First-principles data

The Ba$_{K}$ defect (6-fold site) in Rb$_{2}$K$_{2}$OBr$_{2}$ (Imm2) (25% Ba) was studied in WC (remark: doubtful), where its total spin magnetic moment of the cell equals 0.002 Bohr magnetons and its largest single-site spin moment (m$_{max}$) equals 0.000 Bohr magnetons.
Within DFT-LDA, Rb$_{2}$TeBr$_{3}$Cl$_{3}$ (Fmm2) is found to have a theoretical energy band gap of 1.75 eV.
Within r2SCAN meta-GGA, the (11-20) surface of wurtzite InN (P63mc) (9.0 Å film) is found to have an IP of 5.44 eV.
Within rev-vdW-DF2, SnZnS$_{2}$ (R3m) is found to have a unit cell dimension a of 3.836 angstrom, a c-axis lattice parameter of 23.27 angstrom, a density of 4.170 g/cm3, a nearest-neighbor distance averaged over all atoms of 2.441 angstrom and an average layer spacing d$_{avg}$ of 7.756 angstrom.